amorphous In-Zn-O with In:Zn = 1:2, Zn atom (neighbours O at 1.94, 1.97 and 1.98 Å; H at 1.66 Å; nearest metal Zn at 2.86 Å; 1.66 Å from the defect) at an O vacancy holding one H (charge -1; as H on metal; the missing O was bonded to 2 In and 2 Zn; nearest metals Zn at 1.9 Å, In at 2.1 Å, Zn at 2.4 Å, In at 2.5 Å and Zn at 2.9 Å); r²SCAN ΔSCF (remark: not checked against measurements; a learned potential made the glass; it may ionize in a larger cell; metals trap two of the electrons, and in HSE06 such forms are almost never as stable as charge +1; includes a lasting rearrangement of the glass; without the cell's charged background, about 0.2 eV higher per unit of positive charge); core-level Zn 2p binding-energy shift (relative to its element's mean in the defect-free film) 0.27 eV
amorphous In-Ga-Zn oxide (In:Ga:Zn = 1:2:1), Zn atom (with a share of the trapped electrons; neighbours O at 1.94, 2.09 and 2.33 Å; nearest metal Ga at 2.49 Å; 1.63 Å from the defect) at an O vacancy (charge 0; the missing O was bonded to 2 Ga and 1 Zn; nearest metals Zn at 1.6 Å, Ga at 1.7 Å, Ga at 2.3 Å, Ga at 2.8 Å and Zn at 3.7 Å); HSE06 ΔSCF on r²SCAN geometries (remark: not checked against measurements; a learned potential made the glass); core-level Zn 2p binding-energy shift (relative to its element's mean in the defect-free film) -0.18 eV
amorphous Al2O3/amorphous In3GaZn2O8 heterostructure, Zn atom (bonded to 4 O at 1.92 to 2.20 Å; 2.9 Å from the defect's centre; 1.8 Å into the amorphous In3GaZn2O8 from the interface) at an In vacancy with added H (charge 0; 1.7 Å into the amorphous In3GaZn2O8 from the interface) in a stack; r²SCAN ΔSCF on HSE06 geometries (remark: atoms' shifts narrowly missed their lab check; one small model of the interface); core-level Zn 2p binding-energy shift (relative to the mean line inside the amorphous In3GaZn2O8 without the defect) 0.18 eV
amorphous In-Zn-O with In:Zn = 5:1, Zn atom (neighbours O at 1.99, 2.00 and 2.06 Å; H at 1.62 Å; nearest metal In at 3.13 Å; 1.62 Å from the defect) at an O vacancy holding one H (charge +1; as H on metal; the missing O was bonded to 2 In and 1 Zn; nearest metals Zn at 1.9 Å, In at 2.2 Å, In at 2.6 Å, Zn at 2.7 Å and In at 3.3 Å); r²SCAN ΔSCF (remark: not checked against measurements; a learned potential made the glass; includes a lasting rearrangement of the glass; without the cell's charged background, about 0.2 eV higher per unit of positive charge); core-level Zn 2p binding-energy shift (relative to its element's mean in the defect-free film) 0.36 eV
amorphous In-Ga-Zn oxide (In:Ga:Zn = 3:1:1), Zn atom (with a share of the trapped electrons; neighbours O at 1.96 and 2.06 Å; nearest metal Zn at 2.51 Å; 1.87 Å from the defect) at an O vacancy with one H 2.1 Å away (charge -1; as H on metal; the missing O was bonded to 1 In and 3 Zn; the metals nearest to the vacant site are Zn at 1.6 Å, Zn at 1.9 Å, In at 2.0 Å, Zn at 2.7 Å and Zn at 3.3 Å); HSE06 ΔSCF on r²SCAN geometries (remark: not checked against measurements; a learned potential made the glass; it may ionize in a larger cell; metals trap two of the electrons, and in HSE06 such forms are almost never as stable as charge +1; without the cell's charged background, about 0.2 eV higher per unit of positive charge); core-level Zn 2p binding-energy shift (relative to its element's mean in the defect-free film) 0.22 eV
amorphous Ga-Zn oxide (Ga:Zn = 1:5), Zn atom (neighbours O at 1.86, 2.07 and 2.14 Å; H at 1.61 Å; nearest metal Ga at 2.77 Å; 1.61 Å from the defect) at interstitial H (charge -1; as H on metal; nearest metals Zn at 1.6 Å, Zn at 1.8 Å, Zn at 3.1 Å, Zn at 3.2 Å and Ga at 3.3 Å); HSE06 ΔSCF on r²SCAN geometries (remark: not checked against measurements; a learned potential made the glass; usually not the lowest form at this charge; without the cell's charged background, about 0.2 eV higher per unit of positive charge); core-level Zn 2p binding-energy shift (relative to its element's mean in the defect-free film) -0.12 eV
amorphous In-Zn-O with In:Zn = 1:5, Zn atom (neighbours O at 1.96, 1.97 and 1.97 Å; H at 1.63 Å; nearest metal Zn at 2.86 Å; 1.63 Å from the defect) at interstitial H (charge -1; as H on metal; nearest metals Zn at 1.6 Å, In at 1.9 Å, Zn at 2.2 Å, Zn at 3.1 Å and In at 3.2 Å); r²SCAN ΔSCF (remark: not checked against measurements; a learned potential made the glass; usually not the lowest form at this charge; includes a lasting rearrangement of the glass; without the cell's charged background, about 0.2 eV higher per unit of positive charge); core-level Zn 2p binding-energy shift (relative to its element's mean in the defect-free film) 0.40 eV
amorphous mixed oxide of indium, gallium and zinc in the atomic proportions 1:3:6, Zn atom (neighbours O at 1.90, 1.91, 2.05 and 2.09 Å; nearest metal Zn at 2.88 Å; 2.42 Å from the defect) at interstitial H (charge +1; as a hydroxyl; nearest metals Zn at 2.3 Å, Zn at 2.4 Å, Zn at 2.8 Å, Zn at 2.9 Å and In at 2.9 Å); HSE06 ΔSCF on r²SCAN geometries (remark: not checked against measurements; a learned potential made the glass; without the cell's charged background, about 0.2 eV higher per unit of positive charge); core-level Zn 2p binding-energy shift (relative to its element's mean in the defect-free film) -0.05 eV
amorphous HfO2/amorphous In3GaZn2O8 heterostructure, Zn atom (bonded to 3 O at 1.89 to 2.01 Å and 1 N at 1.96 Å; bonded to the added N; 1.4 Å into the amorphous In3GaZn2O8 from the interface) at an O vacancy with added NH (charge 0; 0.1 Å into the amorphous In3GaZn2O8 from the interface) in a stack; HSE06 ΔSCF (remark: atoms' shifts narrowly missed their lab check; one small model of the interface; a lower structure may be missing); core-level Zn 2p binding-energy shift (relative to the same atom without the defect) -0.21 eV
low-density a-InGaZnO4 (ρ = 4.75 g/cm³), Zn atom (neighbours O at 1.88, 1.89 and 1.92 Å; nearest metal Ga at 3.04 Å; 2.85 Å from the defect) at an O vacancy (charge +2; the missing O was bonded to 1 In and 3 Zn; nearest metals Zn at 2.0 Å, Zn at 2.5 Å, In at 2.5 Å, Zn at 2.9 Å and Zn at 3.2 Å); HSE06 ΔSCF on r²SCAN geometries (remark: not checked against measurements; a learned potential made the glass; without the cell's charged background, about 0.2 eV higher per unit of positive charge); core-level Zn 2p binding-energy shift (relative to its element's mean in the defect-free film) 0.78 eV
amorphous In-Ga-Zn oxide (In:Ga:Zn = 3:2:1), Zn atom (neighbours O at 1.97, 1.99 and 2.00 Å; H at 1.71 Å; nearest metal Ga at 3.06 Å; 1.71 Å from the defect) at interstitial H (charge -1; as H on metal; nearest metals Zn at 1.7 Å, In at 1.8 Å, In at 2.6 Å, In at 3.3 Å and Ga at 3.7 Å); r²SCAN ΔSCF (remark: not checked against measurements; a learned potential made the glass; usually not the lowest form at this charge; without the cell's charged background, about 0.2 eV higher per unit of positive charge); core-level Zn 2p binding-energy shift (relative to its element's mean in the defect-free film) 0.25 eV
amorphous In-Ga-Zn oxide (In:Ga:Zn = 1:1:4), Zn atom (with a share of the trapped electrons; neighbours O at 2.04, 2.05 and 2.11 Å; nearest metal Zn at 2.58 Å; 1.67 Å from the defect) at an O vacancy (charge 0; the missing O was bonded to 3 Zn; nearest metals Zn at 1.6 Å, Zn at 1.7 Å, Zn at 2.1 Å, Zn at 3.0 Å and Zn at 3.0 Å); HSE06 ΔSCF on r²SCAN geometries (remark: not checked against measurements; a learned potential made the glass); core-level Zn 2p binding-energy shift (relative to its element's mean in the defect-free film) -0.25 eV
amorphous mixed oxide of indium, gallium and zinc in the atomic proportions 10:1:1, Zn atom (neighbours O at 2.01, 2.02, 2.03, 2.08 and 2.44 Å; nearest metal Zn at 2.79 Å), defect-free, quenched sample 6; r²SCAN ΔSCF (remark: not checked against measurements; a learned potential made the glass); core-level Zn 2p binding-energy shift (relative to its element's mean in the defect-free film) 0.04 eV
amorphous Ga-Zn oxide (Ga:Zn = 1:1), Zn atom (neighbours O at 1.95, 1.96, 2.00 and 2.05 Å; nearest metal Zn at 3.04 Å), defect-free, quenched sample 5; r²SCAN ΔSCF (remark: not checked against measurements; a learned potential made the glass); core-level Zn 2p binding-energy shift (relative to its element's mean in the defect-free film) -0.10 eV
CuAu-I ordered InGaAs2 (space group P-4m2), Sn on In's site next to Zn on Ga's site, In and Ga in alternate (001) planes (the real alloy is mostly random), charge 0, atom: Zn with 4 As at 2.46 to 2.51 Å, part of the defect; PBEsol ΔSCF on r²SCAN geometries (remark: such values missed their lab check, which had only other elements; one k-point can split like atoms by about 0.3 eV); core-level Zn 2p binding-energy shift (relative to Zn on Ga's site at charge -1) 0.24 eV
amorphous mixed oxide of indium, gallium and zinc in the atomic proportions 2:1:3, Zn atom (neighbours O at 1.98, 2.02, 2.05 and 2.36 Å; H at 1.72 Å; nearest metal Zn at 2.93 Å; 1.72 Å from the defect) at two interstitial H from a split H2 (charge 0; as one H on metal and a hydroxyl; the metals nearest to either H are Zn at 1.7 Å, Zn at 1.8 Å, Zn at 2.2 Å, In at 2.6 Å and In at 2.8 Å); LAK ΔSCF on r²SCAN geometries (remark: not checked against measurements; a learned potential made the glass); core-level Zn 2p binding-energy shift (relative to its element's mean in the defect-free film) 0.11 eV